| Compound | Space group | Case | Functional | Remark | Result |
|---|---|---|---|---|---|
| the reaction AlBr* → Al* + Br* on Al/Sc-terminated Al3Sc(111) | - | - | RPBE//rev-vdW-DF2 | - | energy barrier for the surface reaction from the adsorbed initial state 0.42 eV; transition-state energy relative to the gas-phase reactant -1.40 eV |
| diamond cubic silicon | Fd$\bar{3}$m | $\mathrm{F_{i}}$–$\mathrm{Au_{Si}}$ pair, charge state +1, Cs symmetry, close to C3v | r²SCAN | further local modes may be missing | d(F–Si) at the defect (64-atom host supercell, 1 k-point) 1.619 Å; total spin magnetic moment 1 μB |
| gas-phase dissociative ionization e⁻ + Zn(SiMe3) → Zn⁺ + SiMe3 + 2 e⁻ | - | - | ωB97M-V//ωB97X-D3(BJ) | not checked against measurements | reaction threshold energy from thermochemistry at 0 K 10.03 eV |
| gas-phase reaction Al(CH3CH(CH3)O)(CH3)2 + SiH3OH → Al(OSiH3)(CH3)2 + CH3CH(CH3)OH | - | second reactant: a molecular model of a lone silanol, in its smallest model; surface modeled: silica | PW6B95-D3(BJ)//ωB97X-D3(BJ) | not checked against measurements | Δ$_{r}$H(298 K) -25.4 kJ mol⁻¹ |
| cubic CoSi (cobalt monosilicide) | P2$_{1}$3 | $\mathrm{Ag_{Co}}$ | RPBE + defect scattering theory | not checked against measurements; only the initial slope, as a whole at.% may add far less; may not be converged with the cell's size | Δρ$_{0}$/c in the dilute limit 229 μΩ cm per at.% |
| H-terminated Si$_{0.75}$Ge$_{0.25}$(001)-(2×1), pseudomorphically strained to Si (−1.0%) | - | reaction H* + H* → H2(g) (recombinative desorption) at neighbouring atoms of two dimers in one row (Ge-H and Ge-H), 2.36 nm² surface cell | rev-vdW-DF2//r²SCAN+rVV10 | r2SCAN+rVV10 missed its lab check on barriers; its electronic state is in doubt; one random arrangement of the alloy | barrier for the back reaction of the adsorbed products -0.06 eV |
| B2 LiHg | - | geometry optimized at the r²SCAN level | r²SCAN + Boltzmann transport with a constant mean free path | this method missed its lab check | apparent carrier concentration from the magnitude of the mean Hall coefficient at 295 K 9.74 ×10²² cm⁻³; Hall mobility at 295 K divided by the mean free path in nm 0.701 cm² V⁻¹ s⁻¹ |
| SrAlSi | P-6m2 | r2SCAN structure | r²SCAN + Boltzmann transport with a constant mean free path | not checked against measurements | Δρ$_{⊥}$/ρ$_{0}$ (orbital, averaged over three axes, Bλ = 100 T·nm) 0.48 %; Δρ$_{⊥}$/ρ$_{0}$ (orbital, averaged over three axes, Bλ = 1000 T·nm) 24 %; three-axis-averaged longitudinal orbital magnetoresistance at Bλ = 100 T·nm 0.24 %; three-axis-averaged longitudinal orbital magnetoresistance at Bλ = 1000 T·nm 12 % |
| orthorhombic NbPd$_{2}$ | Immm | - | RPBE | not checked against measurements | EPC constant λ 0.389; λ$_{tr}$ (∥ a) 0.497; electron–phonon transport coupling parameter λ$_{tr}$ for current along b 0.354; λ$_{tr}$ along the c axis 0.369; Allen-Dynes logarithmic average phonon frequency 15.2 meV |
| monoclinic (P21/c) ZrO2 with Ca on 3.12% of the cation sites and compensating vacancies on 1.56% of the O sites | - | clamped to the polar phase's (001) plane at 0% biaxial strain, in its own lowest orientation, one quasi-random Zr31CaO63 cell | r²SCAN+rVV10 | not checked against measurements | calculated energy gap (counting any defect levels) 4.12 eV |
| amorphous indium gallium zinc oxide with an atomic ratio of In:Ga:Zn = 2:1:1 | - | 10 non-hydroxyl O atoms (those within 4 Å of the defect) at interstitial H (charge +1; as a hydroxyl; nearest metals Zn at 2.4 Å, In at 2.6 Å, Zn at 2.6 Å, Ga at 2.7 Å and In at 2.8 Å) | r²SCAN | not checked against measurements; a learned potential made the glass; includes a lasting rearrangement of the glass; without the cell's charged background, about 0.2 eV higher per unit of positive charge | average O 1s XPS binding-energy shift (initial-state approximation, referenced to the same atoms without the defect) -0.15 eV |
| gas-phase reaction Hf(CH3)2Cp2 + Si(NH2)4 → Hf(NHSi(NH2)3)(CH3)2Cp + CpH | - | second reactant: a molecular model of an amino group; surface modeled: silicon nitride | ωB97X-D3(BJ) | the new group bends back onto the metal, which a surface may not allow | d(Hf–N) of the new bond in the first product 2.10 Å; Mayer bond order between the newly bonded Hf and N atoms in the first product 0.91; Hirshfeld partial charge on the Hf atom of the first product 0.59 e |